Calculated properties

At the PBEsol level, a NaLiZnTe2(11-20) slab (#156) (thickness t = 13.3 Å) shows an IP of 4.83 eV.
At the HISS level, a (101)-oriented surface of powellite (CaMoO4) (thickness t = 9.5 Å) shows an IP of 7.92 eV.
According to PBEsol, the (11-20) surface of RbAlSbH (R3m) (13.1 Å film) has an IP of 3.80 eV.
According to r2SCAN, a BaCdBiF(100) slab (#129) (thickness t = 6.9 Å) has an IP of 3.01 eV.
According to SCAN, a Na4GaI5(100) slab (#12) (thickness t = 13.1 Å) has an IP of 5.32 eV.
According to r2SCAN, a Sc2GeTe4(001) slab (#2) (thickness t = 12.8 Å) has an IP of 5.05 eV.
According to HSE06, a VOF(001) slab (#92) (thickness t = 7.6 Å) has an IP of 5.15 eV.
At the r2SCAN+D3(BJ) level, the (010) surface of Ag2GeS2Te (Imm2) (5.9 Å film) shows an IP of 5.11 eV.
At the HSE06 level, an ordered Cd0.25Zn0.75Se0.5Te0.5(11-20) slab (#156) (thickness t = 8.4 Å) shows an IP of 6.00 eV.
At the mBEEF level, the (010) surface of Cu2GeSe2Te (Imm2) (11.9 Å film) shows an IP of 4.73 eV.
At the r2SCAN+D3(BJ) level, a 2D sheet of ordered Hf0.6Ti0.4S0.8Se1.2 (#8) (2-layer stack) shows an IP of 5.81 eV.
At the r2SCAN+rVV10 level, a Fr2AgAuCl6(100) slab (#139) (thickness t = 7.2 Å) shows an IP of 6.62 eV.